orthorhombic Sr<sub>3</sub>MgIn in #63 was studied in DFT-r2SCAN, where its interband ε2 (0.5 eV) equals 83, its interband ε2 (0.75 eV) equals 45, its interband ε2 (1 eV) equals 27, its interband ε2 (1.25 eV) equals 20, its interband ε2 (1.5 eV) equals 15 and its interband ε2 (2 eV) equals 7.3.

Within r2SCAN+rVV10, triclinic SbClF<sub>8</sub> in #2 is found to have a mean Bader basin volume (Sb) of 8.2 Å³, a mean Bader basin volume (Cl) of 14.2 Å³ and a mean Bader basin volume (F) of 14.7 Å³.

monoclinic Hg<sub>3</sub>SiTe<sub>2</sub>F<sub>6</sub> in #12 was studied in r2SCAN+rVV10, where its formation energy equals -2.01 eV/atom.

Within DFT-HSE06, trigonal BaCd<sub>2</sub>AsP in #156 is found to have a computed band gap of 1.20 eV.

Within DFT-r2SCAN, tetragonal AgMnOTe in #129 is found to have an electrons per atom (filled shells, Te 5s) of 1.9, a band centre from the Fermi level (filled shells, Te 5s) of -11.31 eV, an electrons per atom (filled shells, Te 5p) of 4.7 and a band centre from the Fermi level (filled shells, Te 5p) of -2.72 eV.

Cu6AuZn12 in R-3 was studied in DFT-r2SCAN, where its interband ε2 (0.5 eV) equals 60, its interband ε2 (0.75 eV) equals 15, its interband ε2 (1 eV) equals 7.5, its interband ε2 (1.25 eV) equals 6.2, its interband ε2 (1.5 eV) equals 14 and its interband ε2 (2 eV) equals 18.

Within DFT-r2SCAN, monoclinic Ba<sub>4</sub>AgIn in #15 is found to have a net magnetic moment of 0.01 μB/atom.

Within r2SCAN shifted to the HSE06 gap, monoclinic Na<sub>3</sub>Rh<sub>2</sub>VSe<sub>6</sub> in #12 is found to have a refractive index at 589 nm (nearly perpendicular to the ab plane) of 3.04, a refractive index at 589 nm (along b) of 3.05 and a refractive index at 589 nm (at 5° from a) of 3.17.

Within DFT-r2SCAN, cubic Co<sub>3</sub>SnN in #227 is found to have an electrons per atom (filled shells, N 2p) of 4.2 and a band centre from the Fermi level (filled shells, N 2p) of -7.02 eV.

monoclinic NiSc<sub>2</sub>B<sub>4</sub>O<sub>10</sub> in #14 was studied in r2SCAN+U, where its effective density of valence states at 300 K equals 1.5e+20 per cm³, its distance to the next valence band of its spin equals 0.00 eV and its distance to the valence top of the other spin equals 0.64 eV.

Within DFT-r2SCAN, Hf3MoZn2 in Cmmm is found to have a mean Bader basin volume (Hf) of 15.8 Å³, a mean Bader basin volume (Mo) of 22.7 Å³ and a mean Bader basin volume (Zn) of 19.1 Å³.

tetragonal CsTl<sub>2</sub>CuCl<sub>5</sub> in #140 was studied in r2SCAN+rVV10, where its states at Fermi level with spin-orbit coupling equals 0.33 per eV per atom.

Hf2CuGe in P21/m was studied in DFT-r2SCAN, where its electrons per atom (filled shells, Ge 4p) equals 3.3 and its band centre from the Fermi level (filled shells, Ge 4p) equals -3.17 eV.

Within DFT-r2SCAN, RbLiInF5 in C2/c is found to have an electrons per atom (filled shells, Rb 4p) of 6.0, a band centre from the valence band top (filled shells, Rb 4p) of -6.26 eV, an electrons per atom (filled shells, In 5s) of 0.4, a band centre from the valence band top (filled shells, In 5s) of -3.86 eV, an electrons per atom (filled shells, In 5p) of 0.5 and a band centre from the valence band top (filled shells, In 5p) of -2.15 eV.

Within DFT-r2SCAN, orthorhombic Fe<sub>2</sub>CoAl in #47 is found to have a net magnetic moment of 1.57 μB/atom.

Within r2SCAN+U, cubic Sr2NiRuO6 in No. 225 (remark: metallic, and in good metals electrons carry most of the heat) is found to have a bulk over shear modulus of 2.09, a longitudinal sound speed of 6.51 km/s, a transverse sound speed of 3.52 km/s, a mean sound speed of 3.93 km/s, a Debye temperature of 510 K and a minimum lattice thermal conductivity of 1.4 W/(m K).